Simulation summary

LDA (VWN) predicts that MgSc3In (space group Cmcm) has a calculated band gap of 0.00 eV.
HSE06 hybrid DFT gives Ba3Sr5Ca2Zn2 (space group Imm2) a calculated band gap of 0.00 eV.
HISS gives Ti2Nb2CN3 (space group P4/mmm) a calculated band gap of 0.00 eV.
HISS+SOC predicts that CdSbO2Cl (space group P21/m) has a calculated band gap of 3.99 eV.
r2SCAN meta-GGA gives Ti3CoPd2 (110) (space group P4/mmm) (7.9 Å film) a calculated band gap of 0.00 eV.
HSE03+SOC predicts that ZnInGa (space group C2/m) has a calculated band gap of 0.00 eV.
HISS gives the (010) surface of NiCu2Al2 (space group Cm) (5.3 Å film) a calculated band gap of 0.00 eV.
HISS gives Au2Ga2Sn (0001) (space group P63/mmc) (12.8 Å film) a calculated band gap of 0.00 eV.
HSE06 hybrid DFT predicts that a (100) surface slab of CrP2 (about 7 Å thick, with W for the outermost Cr) has a calculated band gap of 0.00 eV.
HSE06 hybrid DFT predicts that LuBiO2 (11-20) (space group R-3m) (3.4 Å film) has a calculated band gap of 0.44 eV.
rev-vdW-DF2 predicts that Ba2NiP (space group R3m) has a calculated band gap of 0.00 eV.
GW (G0W0@r2SCAN) gives Ga4Al5InP4Sb6 (space group Cm) a calculated band gap of 0.76 eV.
r2SCAN meta-GGA predicts that Al4N2AsP (space group Cc) has a calculated band gap of 0.15 eV.
HSE06 hybrid DFT predicts that Cu4As (110) (space group I4/m) (8.2 Å film) has a calculated band gap of 0.00 eV.
HSE06 hybrid DFT predicts that Be2Sn2P3Sb (space group P1) has a calculated band gap of 0.97 eV.
MN12-SX gives La2O3 (space group Pnma) a calculated band gap of 3.79 eV. As measured, La2O3 (P-3m1) has a band gap of 6.0 eV (indirect, approximate).
GGA-PBEsol gives Cd4ZnTe5 (space group Cm) a calculated band gap of 0.71 eV. Measurements on Cd0.8Zn0.2Te (alloy, F-43m) find an optical gap of 1.57 eV (300 K, transmission cut-on energy, optical transmission).
r2SCAN meta-GGA predicts that CsKO (001) (space group C2/m) (13.5 Å film) has a calculated band gap of 0.91 eV.
EV93 predicts that BiIn2SbTe6 (space group Pm) has a calculated band gap of 0.26 eV.
r2SCAN meta-GGA gives the (001) surface of HfPtPd2 (space group Cmcm) (6.9 Å film) a calculated band gap of 0.00 eV.
HSEsol gives MgZnIn4Si2N8 (space group Amm2) a calculated band gap of 2.12 eV.
PBEsol+DMFT predicts that MoAs (11-20) (space group P-6m2) (6.6 Å film) has a calculated band gap of 0.00 eV.
HSEsol gives rhombohedral HoOF a calculated band gap of 6.14 eV.
HSE06 hybrid DFT gives In5N2PAs2 (space group Imm2) a calculated band gap of 0.00 eV.